Computed values

orthorhombic Al₃As₂Sb [Imm2] by HISS -> calculated smallest direct gap 1.968 eV